HfO2 (polar orthorhombic, Pca2_1) co-doped with La on 6.25% and Ce on 3.12% of cation sites, with charge-compensating vacancies on 1.56% of the O sublattice, stress-free, one quasi-random Hf29La2CeO63 cell, single domain, axis 1 the long one and 3 along the polarization as counted from fluorite / DFT-LDA (remark: not checked against measurements) / stiffness coefficient C11: 382 GPa / stiffness coefficient C22: 377 GPa / stiffness coefficient C33: 381 GPa / stiffness coefficient C23: 137 GPa / stiffness coefficient C13: 133 GPa / stiffness coefficient C12: 155 GPa
hexagonal wurtzite Zn0.67Mg0.33O with 6.25% oxygen deficiency in the form of uncompensated vacancies, stress-free, one quasi-random Zn32Mg16O45 cell, single domain / HSE06 hybrid DFT (remark: not checked against measurements) / stiffness coefficient C11: 193 GPa / stiffness coefficient C12: 97 GPa / stiffness coefficient C13: 84 GPa / stiffness coefficient C33: 176 GPa / stiffness coefficient C44: 48 GPa
polar orthorhombic (Pca21) HfO2 with La on 6.25% of the cation sites and compensating vacancies on 1.56% of the O sites, (001) film at +1% biaxial strain, one quasi-random Hf30La2O63 cell, single domain, axis 1 the long one and 3 along the polarization as counted from fluorite / DFT (PBEsol) (remark: not checked against measurements) / stiffness coefficient C11: 302 GPa / stiffness coefficient C22: 352 GPa / stiffness coefficient C33: 346 GPa / stiffness coefficient C23: 115 GPa / stiffness coefficient C13: 93 GPa / stiffness coefficient C12: 111 GPa
polar Pca2₁ phase of ZrO2 with 3.12 cat.% Sc and 3.12 cat.% V, stress-free, one quasi-random Zr30ScVO64 cell, single domain, axis 1 the long one and 3 along the polarization as counted from fluorite / DFT (PBEsol) (remark: not checked against measurements) / stiffness coefficient C11: 320 GPa / stiffness coefficient C22: 359 GPa / stiffness coefficient C33: 356 GPa / stiffness coefficient C23: 121 GPa / stiffness coefficient C13: 100 GPa / stiffness coefficient C12: 124 GPa
wz-AlN:Zn,Si with 16.7% Zn and 16.7% Si as percentages of all cation sites, (0001) film at +3% biaxial strain, one quasi-random Al32Zn8Si8N48 cell, single domain / DFT-LDA (remark: not checked against measurements) / stiffness coefficient C11: 325 GPa / stiffness coefficient C12: 98 GPa / stiffness coefficient C13: 106 GPa / stiffness coefficient C33: 300 GPa / stiffness coefficient C44: 113 GPa
wurtzite Al0.67Sc0.33N co-doped with Be on 4.17% of cation sites and O on 4.17% of anion sites, stress-free, one quasi-random Al30Sc16Be2N46O2 cell, single domain / HSE06 hybrid DFT (remark: not checked against measurements) / stiffness coefficient C11: 300 GPa / stiffness coefficient C12: 141 GPa / stiffness coefficient C13: 128 GPa / stiffness coefficient C33: 203 GPa / stiffness coefficient C44: 103 GPa
cerium-doped HfO2 in the polar Pca2_1 phase, Ce on 12.5% of cation sites, stress-free, one quasi-random Hf28Ce4O64 cell, single domain, axis 1 the long one and 3 along the polarization as counted from fluorite / DFT (PBEsol) (remark: not checked against measurements) / stiffness coefficient C11: 360 GPa / stiffness coefficient C22: 382 GPa / stiffness coefficient C33: 375 GPa / stiffness coefficient C23: 137 GPa / stiffness coefficient C13: 122 GPa / stiffness coefficient C12: 148 GPa
Ca-doped polar orthorhombic HfO2 (Pca2₁) with Ca on 6.25% of cation sites and charge-compensating vacancies on 3.12% of O sites, (111) film at 0% biaxial strain, one quasi-random Hf30Ca2O62 cell, single domain, axis 1 the long one and 3 along the polarization as counted from fluorite / r2SCAN+rVV10 (remark: not checked against measurements) / stiffness coefficient C11: 373 GPa / stiffness coefficient C22: 380 GPa / stiffness coefficient C33: 385 GPa / stiffness coefficient C23: 128 GPa / stiffness coefficient C13: 118 GPa / stiffness coefficient C12: 148 GPa
Y-doped polar orthorhombic HfO2 (Pca2₁) with Y on 6.25% of cation sites and charge-compensating vacancies on 1.56% of O sites, (001) film at 0% biaxial strain, one quasi-random Hf30Y2O63 cell, single domain, axis 1 the long one and 3 along the polarization as counted from fluorite / r2SCAN+rVV10 (remark: not checked against measurements) / stiffness coefficient C11: 388 GPa / stiffness coefficient C22: 398 GPa / stiffness coefficient C33: 393 GPa / stiffness coefficient C23: 131 GPa / stiffness coefficient C13: 119 GPa / stiffness coefficient C12: 153 GPa
polar orthorhombic (Pca21) ZrO2 with Zn on 3.12% of the cation sites and compensating vacancies on 1.56% of the O sites, (111) film at -2% biaxial strain, one quasi-random Zr31ZnO63 cell, single domain, axis 1 the long one and 3 along the polarization as counted from fluorite / r2SCAN+rVV10 (remark: not checked against measurements) / stiffness coefficient C11: 397 GPa / stiffness coefficient C22: 380 GPa / stiffness coefficient C33: 364 GPa / stiffness coefficient C23: 127 GPa / stiffness coefficient C13: 126 GPa / stiffness coefficient C12: 163 GPa
wz-AlN:Zn,Zr with 8.33% Zn and 8.33% Zr as percentages of all cation sites, (0001) film at +1% biaxial strain, one quasi-random Al40Zn4Zr4N48 cell, single domain / r2SCAN meta-GGA (remark: not checked against measurements) / stiffness coefficient C11: 342 GPa / stiffness coefficient C12: 128 GPa / stiffness coefficient C13: 111 GPa / stiffness coefficient C33: 296 GPa / stiffness coefficient C44: 110 GPa
wurtzite Al0.67Sc0.33N with 16.7% B on the cation sublattice, (0001) film at -3% biaxial strain, one quasi-random Al24Sc16B8N48 cell, single domain / DFT (PBEsol) (remark: not checked against measurements) / stiffness coefficient C11: 286 GPa / stiffness coefficient C12: 164 GPa / stiffness coefficient C13: 131 GPa / stiffness coefficient C33: 245 GPa / stiffness coefficient C44: 71 GPa
wurtzite GaN with 33.3% Sb on the cation sublattice, stress-free, one quasi-random Ga32Sb16N48 cell, single domain / r2SCAN+rVV10 (remark: not checked against measurements) / stiffness coefficient C11: 223 GPa / stiffness coefficient C12: 89 GPa / stiffness coefficient C13: 82 GPa / stiffness coefficient C33: 145 GPa / stiffness coefficient C44: 48 GPa
wz-Al0.75Sc0.25N:Zn,Hf with 8.33% Zn and 8.33% Hf as percentages of all cation sites, stress-free, one quasi-random Al28Sc12Hf4Zn4N48 cell, single domain / r2SCAN+rVV10 (remark: not checked against measurements) / stiffness coefficient C11: 299 GPa / stiffness coefficient C12: 147 GPa / stiffness coefficient C13: 134 GPa / stiffness coefficient C33: 207 GPa / stiffness coefficient C44: 95 GPa
wurtzite AlN with B on 2.08% of the cation sites, stress-free, one quasi-random Al47BN48 cell, single domain / DFT-LDA (remark: not checked against measurements) / stiffness coefficient C11: 400 GPa / stiffness coefficient C12: 145 GPa / stiffness coefficient C13: 114 GPa / stiffness coefficient C33: 374 GPa / stiffness coefficient C44: 117 GPa
wz-AlN:Ca,Ta with 16.7% Ca and 8.33% Ta as percentages of all cation sites, stress-free, one quasi-random Al36Ca8Ta4N48 cell, single domain / DFT-LDA (remark: not checked against measurements) / stiffness coefficient C11: 284 GPa / stiffness coefficient C12: 131 GPa / stiffness coefficient C13: 119 GPa / stiffness coefficient C33: 237 GPa / stiffness coefficient C44: 80 GPa
Pca21-phase Hf0.5Zr0.5O2 with silicon on 3.12% of its cation sites and charge-uncompensated vacancies on 1.56% of its O sites, stress-free, one quasi-random Zr16Hf15SiO63 cell, single domain, axis 1 the long one and 3 along the polarization as counted from fluorite / r2SCAN meta-GGA (remark: not checked against measurements) / stiffness coefficient C11: 338 GPa / stiffness coefficient C22: 371 GPa / stiffness coefficient C33: 374 GPa / stiffness coefficient C23: 121 GPa / stiffness coefficient C13: 97 GPa / stiffness coefficient C12: 123 GPa
wurtzite Al0.75Sc0.25N with 16.7% La on the cation sublattice, (0001) film at -2% biaxial strain, one quasi-random Al28Sc12La8N48 cell, single domain / DFT (PBEsol) (remark: not checked against measurements) / stiffness coefficient C11: 209 GPa / stiffness coefficient C12: 132 GPa / stiffness coefficient C13: 116 GPa / stiffness coefficient C33: 232 GPa / stiffness coefficient C44: 50 GPa
wurtzite AlN with La on 16.7% of the cation sites, (0001) film at -2% biaxial strain, one quasi-random Al40La8N48 cell, single domain / r2SCAN+rVV10 (remark: not checked against measurements) / stiffness coefficient C11: 307 GPa / stiffness coefficient C12: 157 GPa / stiffness coefficient C13: 111 GPa / stiffness coefficient C33: 339 GPa / stiffness coefficient C44: 74 GPa
wz-AlN:Be,Si with 12.5% Be and 12.5% Si as percentages of all cation sites, stress-free, one quasi-random Al36Be6Si6N48 cell, single domain / r2SCAN meta-GGA (remark: not checked against measurements) / stiffness coefficient C11: 409 GPa / stiffness coefficient C12: 132 GPa / stiffness coefficient C13: 103 GPa / stiffness coefficient C33: 375 GPa / stiffness coefficient C44: 125 GPa
Sr-doped polar orthorhombic ZrO2 (Pca2₁) with Sr on 3.12% of cation sites and charge-compensating vacancies on 1.56% of O sites, (001) film at -1% biaxial strain, one quasi-random Zr31SrO63 cell, single domain, axis 1 the long one and 3 along the polarization as counted from fluorite / DFT-LDA (remark: not checked against measurements) / stiffness coefficient C11: 409 GPa / stiffness coefficient C22: 370 GPa / stiffness coefficient C33: 374 GPa / stiffness coefficient C23: 132 GPa / stiffness coefficient C13: 138 GPa / stiffness coefficient C12: 180 GPa
wz-AlN:In,Gd with 12.5% In and 12.5% Gd as percentages of all cation sites, stress-free, one quasi-random Al36In6Gd6N48 cell, single domain / r2SCAN+rVV10 (remark: not checked against measurements) / stiffness coefficient C11: 308 GPa / stiffness coefficient C12: 132 GPa / stiffness coefficient C13: 114 GPa / stiffness coefficient C33: 296 GPa / stiffness coefficient C44: 88 GPa
polar Pca2₁ phase of ZrO2 with 12.5 cat.% Gd and 12.5 cat.% Ta, stress-free, one quasi-random Zr24Gd4Ta4O64 cell, single domain, axis 1 the long one and 3 along the polarization as counted from fluorite / DFT-LDA (remark: not checked against measurements) / stiffness coefficient C11: 369 GPa / stiffness coefficient C22: 378 GPa / stiffness coefficient C33: 343 GPa / stiffness coefficient C23: 129 GPa / stiffness coefficient C13: 120 GPa / stiffness coefficient C12: 157 GPa
wurtzite GaN with 16.7% Sc on the cation sublattice, (0001) film at -1% biaxial strain, one quasi-random Ga40Sc8N48 cell, single domain / r2SCAN+rVV10 (remark: not checked against measurements) / stiffness coefficient C11: 331 GPa / stiffness coefficient C12: 151 GPa / stiffness coefficient C13: 120 GPa / stiffness coefficient C33: 333 GPa / stiffness coefficient C44: 81 GPa